First-principles data

| crystal | space group | method | remark | E<sub>f</sub> [eV atom⁻¹] | lab value |
|---|---|---|---|---|---|
| Li<sub>7</sub>Ge<sub>2</sub> | Cmmm | AM05 | - | -0.30 | - |
| ordered Sn<sub>0.25</sub>Ge<sub>0.75</sub>Se | Cmmm | SevenNet-0 (machine-learned potential) | - | -0.25 | - |
| MnP-type NiSi | Pnma | PBE | doubtful: it includes the strain energy of another functional's geometry | -0.47 | formation enthalpy = -20.6 kcal/mol (298 K) |
| MgCuPBr | P4/mmm | PET-OMat-S (machine-learned potential) | - | -0.26 | - |